compound; system; functional; remark; result
rutile TiO2 supercell (8 formula units) with 1 Al substituting for Ti and 1 F for O; most stable structure found, P1 symmetry, (110) film epitaxially constrained to MoO2, axes referred to ideal rutile with a ≤ b; DFT-LDA; not checked against measurements; "a 4.700 Å; b 4.704 Å; lattice parameter c 2.758 Å; formula-unit volume 30.47 Å³; max. cell-angle deviation from 90° 2.0 degrees"
Y/Ta co-substituted Pca2₁ HfO2 (Y on 12.5% of cation sites, Ta on 12.5% of cation sites); stress-free, Hf24Y4Ta4O64 SQS supercell, one configuration; DFT-LDA; not checked against measurements; "lattice constant a 5.195 Å; lattice parameter b 4.999 Å; lattice constant c 5.021 Å"
perovskite (SrTiO3)_8 cell with Zn occupying 1 and Nb occupying 2 of the Ti positions; minimum-energy configuration among those sampled, fully optimized, P1 symmetry, a ≤ b ≤ c in pseudocubic notation; DFT (PBEsol); "not checked against measurements; functionals give different space groups"; "a 3.908 Å; b 3.909 Å; lattice parameter c 3.968 Å; formula-unit volume 60.61 Å³; average inter-octahedral bond angle at the shared anions 168.7 degrees"
layered hexagonal (held flat) Al0.67Sc0.33N with compensating vacancies on 2.08% of the cation sites and compensating vacancies on 2.08% of the N sites; stress-free, Al31Sc16N47 SQS supercell, one configuration; DFT-LDA; -; "lattice constant a 3.411 Å; lattice constant c 4.240 Å"